We ran PET-OMat-S (machine-learned potential) on AuPb (space group P21/m) and found that its lowest optical phonon frequency at Γ (imaginary shown as negative) is 29.61 cm⁻¹.

We ran SevenNet-l3i5 (machine-learned potential) on RbCO3 (space group R-3c) (on the lattice of CsCO3) and found that its lowest optical phonon frequency at Γ (imaginary shown as negative) is 37.86 cm⁻¹.

When Sr2Sb2O5 (space group C2/m) is calculated with PBEsol, the lowest optical phonon frequency at Γ (imaginary shown as negative) is 37.49 cm⁻¹, the average electronic part of the relative permittivity is 5.094 and the n_∞ (orientational average) is 2.257.

When Zn5SSe2Te2 (space group R3m) is calculated with PET-OMAD-S+D3(BJ) (machine-learned potential), the lowest optical phonon frequency at Γ (imaginary shown as negative) is 29.09 cm⁻¹, the orientation-averaged phonon thermal conductivity at room temperature is 8.711 W m-1 K-1, the lattice thermal conductivity κ_⊥ (normal to c) at room temperature is 9.691 W m-1 K-1, the c-axis lattice thermal conductivity at room temperature is 6.751 W m-1 K-1 and the mean κ_lat of the monoisotopic crystal at room temperature is 9.026 W m-1 K-1.

When PbSnTl₂Se₃ (space group #8) (same cell size and shape as Tl₂SnPbS₃) is calculated with PET-MAD-S 1.6 (machine-learned potential), the lowest optical phonon frequency at Γ (imaginary shown as negative) is 33.13 cm⁻¹.

We ran r²SCAN on AlGa₂InO₆ (space group #148) ((0001) biaxial strain, ε_∥ = +1.5%, ε_⊥ = 0) and found that its lowest optical phonon frequency at Γ (imaginary shown as negative) is 115.0 cm⁻¹, its average electronic part of the relative permittivity is 3.801, its n_∞ (orientational average) is 1.950 and its n_e − n_o is -0.171.

When AgCaSeBr (space group #166) is calculated with HSE06+D3, the lowest optical phonon frequency at Γ (imaginary shown as negative) is 35.76 cm⁻¹.

We ran PBEsol on SnRhMnTi (space group #216) (same cell size and shape as TiMnRhGe) and found that its lowest optical phonon frequency at Γ (imaginary shown as negative) is 260.4 cm⁻¹.

We ran HSE06 on MgLa2SnO6 (space group R-3) (+1.6% uniaxial strain along [0001]) and found that its lowest optical phonon frequency at Γ (imaginary shown as negative) is -53.07 cm⁻¹.

We ran PBEsol on Zr₃HfO (space group #221) and found that its lowest optical phonon frequency at Γ (imaginary shown as negative) is 140.2 cm⁻¹, its electron-phonon coupling parameter is 0.410 and its mean free path of electrons at room temperature is 5.546 nm.

We ran PBEsol on RbFr₂H₃ (space group #139) (-3% (100) biaxial strain) and found that its lowest optical phonon frequency at Γ (imaginary shown as negative) is 21.68 cm⁻¹, its average electronic part of the relative permittivity is 3.684 and its n_∞ (orientational average) is 1.919.

We ran vdW-DF3-opt1 on NiAs-type NbS (space group P63/mmc) (+3% biaxial strain in the (10-10) plane) and found that its lowest optical phonon frequency at Γ (imaginary shown as negative) is 121.0 cm⁻¹.

When AgCo₃Mo₂ (space group #187) (same cell size and shape as Mo₂Co₃Ni) is calculated with r²SCAN, the lowest optical phonon frequency at Γ (imaginary shown as negative) is 65.93 cm⁻¹.

When L12 Ni₃Cr is calculated with PBEsol, the lowest optical phonon frequency at Γ (imaginary shown as negative) is 219.0 cm⁻¹.

We ran r2SCAN+rVV10 on Hf₂VS₂Se₄ (space group #5) (same cell size and shape as SnHf₂S₂Se₄) and found that its lowest optical phonon frequency at Γ (imaginary shown as negative) is -66.19 cm⁻¹.

When rock-salt indium monoarsenide (-4.5% [110] uniaxial strain) is calculated with GFN1-xTB (tight binding), the lowest optical phonon frequency at Γ (imaginary shown as negative) is 196.3 cm⁻¹.